Computed values

Within HSE, interstitial-type O defect near the boundary of non-crystalline HfO2 on non-crystalline In2O3 (1.0 Å into the amorphous In2O3 from interface 1, bonded to 1 Hf + 2 In at charge +2, bonded to 2 Hf + 2 In at charge -2) (remark: one site in one model; the glass itself may hold the carrier; the defect moves or rebonds away from this site; not converged with the cell's size; this method missed its lab check) is found to have a thermodynamic charge-state transition energy (+2/0) measured from the valence band top of amorphous In2O3 of 1.23 eV, a CTL (+2/0) depth below the a-In2O3 CBM of 0.81 eV, a thermodynamic charge-state transition energy (+2/0) measured from the valence band top of amorphous HfO2 of 1.51 eV and a CTL (+2/0) depth below the a-HfO2 CBM of 4.04 eV.